## yttrium zirconium nitride YZr$_4$N$_4$ (I4/m, #87)
DFT-r2SCAN results
magnetic moment: 0.00 μB/atom

## intermetallic SrNi$_7$Al$_8$ (P6$_3$/mmc, #194)
DFT-r2SCAN results
magnetic moment: 0.00 μB/atom

## indium aluminum sulfide InAlS$_2$ (C2/c, #15)
r²SCAN+rVV10 results
magnetic moment: 0.00 μB/atom

## ScGaGe (Cmcm)
DFT-r2SCAN results
magnetic moment: 0.00 μB/atom

## TlAgW2O8 (P2/c)
DFT-HSE06 results
magnetic moment: 0.00 μB/atom

## SbF$_3$ (antimony trifluoride) (Ama2, #40)
HSE06+D3 results
magnetic moment: 0.00 μB/atom

## LiFe$_7$Co$_{16}$Sn$_7$P (R3m, #160)
DFT-r2SCAN results
magnetic moment: 1.38 μB/atom

## magnesium cobalt gallium oxide Mg$_9$Co$_3$Ga$_4$O$_9$ (P4/mmm, #123)
DFT-r2SCAN results
remark: the magnetic order is undecided
magnetic moment: 0.03 μB/atom

## BeSiSb2 (I-42d)
DFT-HSE06 results
magnetic moment: 0.00 μB/atom

## cadmium hafnium nitride Cd$_2$Hf$_5$N$_4$ (P6$_3$/mmc, #194)
DFT-r2SCAN results
magnetic moment: 0.00 μB/atom

## wilhelmkleinite (ZnFe$_2$(AsO$_4$)$_2$(OH)$_2$)
r²SCAN+U results
magnetic moment: 0.00 μB/atom

## Sr$_4$La$_2$Bi$_2$Zn$_3$NiTa$_4$O$_{24}$ (P$\bar{1}$, #2)
DFT-r2SCAN results
remark: the magnetic order is undecided
magnetic moment: 0.05 μB/atom

## CaY$_3$ZnInSe$_8$ (Pmc2$_1$, #26)
r²SCAN+rVV10 results
magnetic moment: 0.00 μB/atom

## Na$_2$MgSiS$_4$ (I$\bar{4}$2m, #121)
r²SCAN+rVV10 results
magnetic moment: 0.00 μB/atom

## SrCu9Al4 (R3c)
DFT-r2SCAN results
magnetic moment: 0.00 μB/atom

## lithium calcium rhodium arsenide Li$_6$Ca$_2$Rh$_6$As$_7$ (P$\bar{6}$, #174)
r²SCAN+rVV10 results
magnetic moment: 0.00 μB/atom

## ZrRhSb (Pnma)
DFT-r2SCAN results
magnetic moment: 0.00 μB/atom

## Cs$_2$HfI$_4$Cl$_2$ (I4/mmm, #139)
r²SCAN+rVV10 results
magnetic moment: 0.00 μB/atom

## GeSi$_{11}$C$_{12}$ (P31m, #157)
HSE06+D3 results
magnetic moment: 0.00 μB/atom

## Sc$_3$Si$_2$S (Pmma, #51)
DFT-r2SCAN results
remark: the magnetic order is undecided
magnetic moment: 0.07 μB/atom

## Rb$_2$Ba$_2$SeS$_2$ (R$\bar{3}$m, #166)
DFT-HSE06 results
magnetic moment: 0.00 μB/atom

## 1T-VS2 (P-3m1)
r²SCAN+rVV10 results
remark: the magnetic order is undecided
magnetic moment: 0.33 μB/atom

## 1T-HfSe2 (P-3m1)
r²SCAN+rVV10 results
magnetic moment: 0.00 μB/atom

## Ca$_2$In(OH)S$_3$ (R$\bar{3}$m, #166)
HSE06+D3 results
magnetic moment: 0.00 μB/atom

## iron cobalt gallium germanide FeCoGaGe (F$\bar{4}$3m, #216)
DFT-r2SCAN results
magnetic moment: 0.00 μB/atom

## copper zinc tantalum telluride CuZnTaTe$_4$ (I222, #23)
r²SCAN+rVV10 results
magnetic moment: 0.00 μB/atom

## Mg15AlSi15BAs24P8 (P1)
r²SCANh results
magnetic moment: 0.00 μB/atom

## cesium sodium antimonide Cs$_2$NaSb (P6$_3$/mmc, #194)
HSE06+D3 results
magnetic moment: 0.00 μB/atom

## In$_8$Te$_{12}$S$_3$ (C2/c, #15)
r²SCAN+rVV10 results
magnetic moment: 0.00 μB/atom

## lead beryllium oxide PbBe$_3$O$_4$ (P$\bar{6}$2c, #190)
DFT-HSE06 results
magnetic moment: 0.00 μB/atom

## lead mercury ruthenium oxide Pb$_3$HgRu$_4$O$_{14}$ (R$\bar{3}$m, #166)
DFT-r2SCAN results
magnetic moment: 0.00 μB/atom

## ZnGa$_{14}$GeN$_{16}$ (P$\bar{4}$2m, #111)
r²SCANh results
magnetic moment: 0.00 μB/atom